Calculated properties

lone Pt adatom on an octahedrally coordinated (1T) SnS<sub>2</sub> monolayer by PBEsol (remark: the same calculation in r2SCAN+rVV10 missed its lab check on metal adatoms) -> adsorption energy from the free atom (negative if bound) -5.592 eV
bare β-Si<sub>3</sub>N<sub>4</sub>(10-10) slab, etch step F2(g) → 2 F (each on 1 Si), with the surface's N-Si and N-Si and N-Si parted (F2 breaking its F-F bond), periodic slab with a lateral area of 1.32 nm² by HSE06-D3(BJ)//r2SCAN+rVV10 (remark: not checked against measurements) -> reaction energy (from the separated reactants to the product) -10.83 eV